First-principles data

| crystal | system | theory | remark | result |
|---|---|---|---|---|
| amorphous In-Ga-Zn oxide (In:Ga:Zn = 1:3:2) | O atom (bonded to 1 In, 1 Ga and 2 Zn; 3.92 Å from the defect) at an O vacancy holding two H (charge 0; as two H on metals; the missing O was bonded to 2 Ga and 2 Zn; nearest metals Zn at 1.9 Å, Ga at 2.0 Å, Ga at 2.1 Å, Zn at 2.4 Å and Zn at 3.4 Å) | HSE06 on r²SCAN geometries | such values missed their lab check; a learned potential made the glass | C_Q(¹⁷O) 4.29 MHz |
| amorphous indium-gallium oxide (1:2 In:Ga) | O atom (bonded to 2 In and 1 Ga; 3.83 Å from the defect) at an O vacancy (charge +2; the missing O was bonded to 2 In and 2 Ga; nearest metals Ga at 2.3 Å, In at 2.4 Å, Ga at 2.4 Å, In at 2.4 Å and Ga at 3.3 Å) | r²SCAN | such values missed their lab check; a learned potential made the glass | C_Q(¹⁷O) 5.81 MHz; asymmetry parameter of the nuclear quadrupole interaction 0.22 |
| amorphous oxide with a metal composition of In:Ga:Zn = 1:2:1 | O atom (bonded to 3 Ga; 3.23 Å from the defect) at an O vacancy (charge 0; the missing O was bonded to 2 Ga and 1 Zn; nearest metals Zn at 1.6 Å, Ga at 1.7 Å, Ga at 2.3 Å, Ga at 2.8 Å and Zn at 3.7 Å) | LAK on r²SCAN geometries | such values missed their lab check; a learned potential made the glass | C_Q(¹⁷O) 3.46 MHz |
| amorphous In-Ga-Zn oxide (In:Ga:Zn = 3:2:1) | O atom (bonded to 1 In, 1 Ga and 2 Zn; to 1 Ga and 2 Zn without the defect; 2.47 Å from the defect) at an O vacancy holding two H (charge 0; as two H on metals; the missing O was bonded to 2 In, 1 Ga and 1 Zn; nearest metals Zn at 1.7 Å, Ga at 2.0 Å, In at 2.8 Å, In at 2.8 Å and In at 3.2 Å) | LAK on r²SCAN geometries | such values missed their lab check; a learned potential made the glass; includes a lasting rearrangement of the glass | C_Q(¹⁷O) -2.42 MHz |
| amorphous gallium-zinc oxide (1:5 Ga:Zn) | O atom (bonded to 1 Ga and 3 Zn; 2.46 Å from the defect) at interstitial H (charge -1; as H on metal; nearest metals Zn at 1.6 Å, Ga at 1.7 Å, Ga at 3.1 Å, Zn at 3.2 Å and Zn at 3.4 Å) | HSE06 on r²SCAN geometries | such values missed their lab check; a learned potential made the glass; usually not the lowest form at this charge | C_Q(¹⁷O) -2.35 MHz |
| amorphous gallium-zinc oxide (2:1 Ga:Zn) | O atom (bonded to 2 Ga and 1 Zn at 1.79 to 1.96 Å), quenched, defect-free, sample ID 3 | r²SCAN with semicore states | such values missed their lab check; a learned potential made the glass; the sign means little, as η is near 1 | C_Q(¹⁷O) 4.40 MHz |
| amorphous In-Ga oxide (In:Ga = 2:1) | O atom (bonded to 2 In and 2 Ga; 2.52 Å from the defect) at an O vacancy holding two H (charge 0; as two H on metals; the missing O was bonded to 2 In and 2 Ga; nearest metals In at 1.9 Å, Ga at 2.1 Å, In at 2.1 Å, Ga at 2.9 Å and Ga at 3.4 Å) | r²SCAN | such values missed their lab check; a learned potential made the glass; includes a lasting rearrangement of the glass | C_Q(¹⁷O) 0.76 MHz; asymmetry parameter of the nuclear quadrupole interaction 0.49 |
| amorphous In-Ga-Zn oxide (In:Ga:Zn = 3:1:1) | O atom (bonded to 2 In and 1 Ga at 1.80 to 2.09 Å), defect-free, quenched sample 5 | LAK on r²SCAN geometries | such values missed their lab check; a learned potential made the glass | C_Q(¹⁷O) 4.14 MHz |
| amorphous In-Ga-Zn oxide (In:Ga:Zn = 5:1:3) | O atom (bonded to 2 In and 2 Zn; 3.79 Å from the defect) at an O vacancy holding two H (charge 0; as two H on metals; the missing O was bonded to 2 In and 2 Zn; nearest metals In at 2.1 Å, Zn at 2.3 Å, In at 2.4 Å, Zn at 2.6 Å and Zn at 3.7 Å) | r²SCAN | such values missed their lab check; a learned potential made the glass | C_Q(¹⁷O) -1.77 MHz; asymmetry parameter of the nuclear quadrupole interaction 0.45 |
| amorphous gallium-zinc oxide (1:1 Ga:Zn) | O atom (bonded to 2 Ga and 1 Zn; 3.21 Å from the defect) at an O vacancy holding one H (charge +1; as H on metal; the missing O was bonded to 2 Ga and 1 Zn; nearest metals Zn at 1.9 Å, Ga at 2.0 Å, Ga at 3.1 Å, Zn at 3.3 Å and Zn at 3.5 Å) | HSE06 on r²SCAN geometries | such values missed their lab check; a learned potential made the glass | C_Q(¹⁷O) 5.89 MHz |
| amorphous indium-gallium oxide (1:1 In:Ga) | O atom (bonded to 1 In and 2 Ga; 3.72 Å from the defect) at an O vacancy (charge +2; the missing O was bonded to 1 In and 2 Ga; nearest metals Ga at 2.2 Å, Ga at 2.3 Å, In at 2.5 Å, Ga at 2.8 Å and Ga at 3.6 Å) | HSE06 on r²SCAN geometries | such values missed their lab check; a learned potential made the glass | C_Q(¹⁷O) 4.62 MHz |
| amorphous indium-zinc oxide (1:5 In:Zn) | O atom (bonded to 1 In and 3 Zn; 3.59 Å from the defect) at an O vacancy holding two H (charge +2; as one H on metal and a hydroxyl; the missing O was bonded to 4 Zn; nearest metals Zn at 1.9 Å, Zn at 2.0 Å, Zn at 2.2 Å, Zn at 2.4 Å and Zn at 2.7 Å) | LAK on r²SCAN geometries | such values missed their lab check; a learned potential made the glass | C_Q(¹⁷O) 4.83 MHz |
| amorphous indium-gallium oxide (3:1 In:Ga) | O atom (bonded to 5 In; to 4 In without the defect; 3.02 Å from the defect) at an O vacancy holding one H (charge -1; as H on metal; the missing O was bonded to 3 In and 1 Ga; nearest metals Ga at 1.7 Å, In at 1.9 Å, In at 2.4 Å, In at 2.5 Å and In at 3.6 Å) | LAK on r²SCAN geometries | such values missed their lab check; a learned potential made the glass; it may ionize in a larger cell; metals trap two of the electrons, and in HSE06 such forms are almost never as stable as charge +1 | C_Q(¹⁷O) 2.14 MHz |
| amorphous gallium-zinc oxide (5:1 Ga:Zn) | O atom (bonded to 3 Ga; 3.75 Å from the defect) at an O vacancy (charge +2; the missing O was bonded to 4 Ga; nearest metals Ga at 2.0 Å, Ga at 2.1 Å, Ga at 2.3 Å, Ga at 2.4 Å and Ga at 3.6 Å) | r²SCAN | such values missed their lab check; a learned potential made the glass | C_Q(¹⁷O) 5.22 MHz; asymmetry parameter of the nuclear quadrupole interaction 0.71 |
| amorphous In-Zn oxide (In:Zn = 1:2) | O atom (bonded to 2 In and 2 Zn; 3.57 Å from the defect) at interstitial H (charge -1; as H on metal; nearest metals Zn at 1.6 Å, In at 1.8 Å, Zn at 2.4 Å, Zn at 2.9 Å and Zn at 3.1 Å) | HSE06 on r²SCAN geometries | such values missed their lab check; a learned potential made the glass; usually not the lowest form at this charge | C_Q(¹⁷O) 1.12 MHz |
| amorphous oxide with a metal composition of In:Ga:Zn = 5:1:6 | O atom (bonded to 1 In and 2 Zn; to 2 In and 2 Zn without the defect; 3.73 Å from the defect) at interstitial H (charge +1; as a hydroxyl; nearest metals In at 2.6 Å, In at 2.6 Å, Zn at 2.7 Å, Zn at 2.7 Å and In at 3.0 Å) | r²SCAN | such values missed their lab check; a learned potential made the glass | C_Q(¹⁷O) 6.00 MHz; asymmetry parameter of the nuclear quadrupole interaction 0.08 |
| am-Ga<sub>2</sub>O<sub>3</sub> | O atom (neighbours Ga at 1.87 Å (which has 4 O), Ga at 1.93 Å (6 O), Ga at 1.94 Å (3 O); 2.72 Å from the defect) at an O vacancy with one H 3.0 Å away (charge -1; as H on metal; the missing O was bonded to 3 Ga; the metals nearest to the vacant site are Ga at 1.5 Å, Ga at 1.8 Å, Ga at 2.3 Å, Ga at 3.2 Å and Ga at 3.5 Å) | LAK on r²SCAN geometries | such values missed their lab check; a learned potential made the glass; metals trap two of the electrons | C_Q(¹⁷O) 6.07 MHz; asymmetry parameter of the nuclear quadrupole interaction 0.27 |
| amorphous In-Ga-Zn oxide (In:Ga:Zn = 1:1:4) | O atom (bonded to 2 In and 2 Zn at 1.92 to 2.27 Å), defect-free, quenched sample 5 | LAK on r²SCAN geometries | such values missed their lab check; a learned potential made the glass; the sign means little, as η is near 1 | C_Q(¹⁷O) 2.62 MHz |
| amorphous gallium-zinc oxide (1:2 Ga:Zn) | O atom (bonded to 4 Zn; 3.68 Å from the defect) at an O vacancy (charge +2; the missing O was bonded to 1 Ga and 3 Zn; nearest metals Zn at 2.1 Å, Ga at 2.3 Å, Zn at 2.5 Å, Zn at 2.7 Å and Zn at 2.9 Å) | r²SCAN | such values missed their lab check; a learned potential made the glass; includes a lasting rearrangement of the glass | C_Q(¹⁷O) 2.68 MHz; asymmetry parameter of the nuclear quadrupole interaction 0.40 |
| amorphous oxide with a metal composition of In:Ga:Zn = 1:4:1 | O atom (bonded to 3 Ga; 3.43 Å from the defect) at interstitial H (charge +1; as a hydroxyl; nearest metals Ga at 2.4 Å, Ga at 2.4 Å, Ga at 2.8 Å, Zn at 2.9 Å and Ga at 3.0 Å) | r²SCAN | such values missed their lab check; a learned potential made the glass | C_Q(¹⁷O) 2.63 MHz; asymmetry parameter of the nuclear quadrupole interaction 0.44 |
| amorphous indium-zinc oxide (1:1 In:Zn) | O atom (bonded to 1 In and 3 Zn; 3.41 Å from the defect) at an O vacancy holding one H (charge +1; as H on metal; the missing O was bonded to 1 In and 3 Zn; nearest metals Zn at 2.0 Å, In at 2.2 Å, Zn at 2.3 Å, In at 3.0 Å and Zn at 3.1 Å) | HSE06 on r²SCAN geometries | such values missed their lab check; a learned potential made the glass; includes a lasting rearrangement of the glass | C_Q(¹⁷O) 2.01 MHz |
| amorphous In-Ga oxide (In:Ga = 1:5) | O atom (neighbours Ga at 1.83 Å (which has 4 O), Ga at 1.92 Å (5 O), In at 2.14 Å (5 O); 2.6 Å from the defect) at an O vacancy holding one H (charge +1; as H on metal; the missing O was bonded to 1 In and 2 Ga; nearest metals Ga at 2.0 Å, In at 2.1 Å, Ga at 3.0 Å, Ga at 3.1 Å and Ga at 3.6 Å) | HSE06 on r²SCAN geometries | such values missed their lab check; a learned potential made the glass | C_Q(¹⁷O) 6.76 MHz; asymmetry parameter of the nuclear quadrupole interaction 0.41 |
| amorphous oxide with a metal composition of In:Ga:Zn = 2:1:3 | O atom (bonded to 1 In and 3 Zn; to 2 In and 2 Zn without the defect; 3.02 Å from the defect) at an O vacancy (charge +2; the missing O was bonded to 1 Ga and 3 Zn; nearest metals Zn at 2.3 Å, Zn at 2.4 Å, Zn at 2.6 Å, Ga at 3.0 Å and Zn at 3.4 Å) | LAK on r²SCAN geometries | such values missed their lab check; a learned potential made the glass | C_Q(¹⁷O) 2.11 MHz |
| amorphous indium-zinc oxide (2:1 In:Zn) | O atom (bonded to 3 In; 2.80 Å from the defect) at interstitial H (charge -1; as H on metal; nearest metals In at 1.9 Å, In at 2.0 Å, Zn at 2.5 Å, Zn at 2.8 Å and In at 3.0 Å) | r²SCAN | such values missed their lab check; a learned potential made the glass; usually not the lowest form at this charge | C_Q(¹⁷O) 4.21 MHz; asymmetry parameter of the nuclear quadrupole interaction 0.57 |